{"compound": "triclinic VYbO3", "space_group": "P-1", "method": "r2SCAN+U", "small-sphere absorption in water over the 400–700 nm range [μm²/μm³]": 3.5, "small-sphere absorption in water over the 700–1350 nm range [μm²/μm³]": 8.1}
{"compound": "rhombohedral Ga2Ag2Mg2Ba", "space_group": "R-3m", "method": "r²SCAN", "worst-axis ρ_0λ [×10⁻¹⁶ Ω m²]": 28.0}